First-principles data

At the r²SCAN level, Ba3Lu3H2O6F (C2) shows a net spin moment of 0.00 μB/atom.

According to r²SCAN, CaMgAl2Si2N6 (P1) has a net spin moment of 0.00 μB/atom.

At the r²SCAN level, Ba4Pt6O19 (I23) shows a net spin moment of 0.00 μB/atom.

According to HSEsol, ZnGa2SnN4 (Pc) has a net spin moment of 0.00 μB/atom.